Crystal	Space group	System	Method	Result
PtSeTe	P-3m1	(10-10) surface, 10.2 Å film	DFT-PBEsol	mean distance to the nearest neighbour 2.562 Å; distance between the film's outermost nuclei 8.899 Å; shortest distance between two atoms 2.493 Å
TiSi	Cmmm, orthorhombic	(100) slab, thickness t = 7.2 Å	DFT (LDA)	mean distance to the nearest neighbour 2.598 Å; distance between the film's outermost nuclei 5.420 Å; shortest distance between two atoms 2.564 Å
Fe2CoO3	-	(001) film, about 13 Å thick, with Sn for the outermost Fe	DFT-PBEsol	mean distance to the nearest neighbour 2.071 Å; height between the outermost atoms 11.65 Å; distance from a replaced site to the nearest atom of the rest of the film 2.272 Å
Th3B2C3	P2/m, monoclinic	(110) slab, thickness t = 5.2 Å	DFT-PBEsol	mean distance to the nearest neighbour 1.970 Å; distance between the film's outermost nuclei 3.087 Å; shortest distance between two atoms 1.487 Å